* Li4C4As (P21/m, No. 11): DFT (r2SCAN) computed band gap 0.0 eV
* In2Ti9N8 (R-3m, No. 166): DFT-PBEsol computed band gap 0.0 eV
* LiZrNiIn (F-43m, No. 216): hybrid DFT (HSE06) computed band gap 0.8 eV
* GeO2 (Pa-3, No. 205): G0W0 with spin-orbit coupling computed band gap 3.4 eV [experimental value: GeO2 (rutile, P42/mnm): band gap = 4.68 eV]
* CsSn3Sb3 (Pnma): hybrid DFT (HSE06) computed band gap 0.9 eV
* Tl2CuCdScTe4 (Cm): DFT (r2SCAN) computed band gap 0.8 eV
* Ag3CdIn4 (Amm2): r2SCAN+rVV10 computed band gap 0.0 eV
* TaS3 (C2/m, No. 12): r2SCAN+rVV10 computed band gap 0.0 eV [experimental value: TaS3 (orthorhombic, C2221): band gap = 0.14 eV (Peierls gap 2Δ of the charge-density-wave state)]
* K2LiSi4As5Te2 (Cmc21, No. 36): DD-RSH-CAM with spin-orbit coupling computed band gap 2.0 eV
* InN (F-43m, No. 216): r2SCAN+rVV10 computed band gap 0.0 eV [experimental value: band gap = 0.61 eV (zincblende, direct)]
* Pb3Mn2V2SiO12 (I41/acd, No. 142): r2SCAN+U computed band gap 1.9 eV
* Mg4B6O12S (I-43m, No. 217): DFT (r2SCAN) computed band gap 6.4 eV
* SnBrF (Pnma, No. 62): B3LYP computed band gap 5.2 eV
* Sc4O4Se3 (Amm2, No. 38): hybrid DFT (HSE06) computed band gap 1.3 eV
* NaDy2TaO6 (R3): hybrid DFT (HSE06) (remark: 4f levels left out) computed band gap 5.5 eV
* LiAg2SbSeS3 (Pmn21, No. 31): DD-r2SCANH with spin-orbit coupling computed band gap 1.8 eV